Formula & Symmetry & Case & Functional & Remark & Equilibrium activation energy Q for diffusion via Zr vacancies in the Zr-rich limit, measured from its lowest-energy site [eV] & Q (V_Zr mechanism, equilibrium, N-rich, from the most stable site) [eV] \\
\hline
ZrN (zirconium nitride) & Fm-3m & Na dissolved, rich limits from the elemental reference phases or the onset of spontaneous vacancy formation, neglecting secondary compound phases & optB86b-vdW on r²SCAN geometries & the same calculation in r2SCAN missed its lab check & 6.72 & 3.90 \\